Simulation summary

At the DFT (PBEsol) level, In1 La1 S2 (#166) shows a cell volume per atom of 28 Å³ per atom.

At the DFT (r2SCAN) level, Al1 Ga1 In2 Se4 (#8) shows a cell volume per atom of 28 Å³ per atom.